{"compound": "hexagonal La2O3", "space_group": "P-3m1", "system": "complex formed by a vacant lanthanum site and a germanium substitutional on lanthanum (VLa–GeLa), charge -1, spin 1/2, about C1 symmetry, nucleus: La with 7 O at 2.33 to 2.73 Å, 2.59 Å from the atom with the most spin", "method": "HSE06", "remark": "this charge is never the stable one; the isotropic part lacks core polarization", "isotropic hyperfine constant a_iso of ¹³⁹La [MHz]": 7.90, "axial component T of the ¹³⁹La A-tensor (A∥ = a_iso + 2T) [MHz]": 24.8}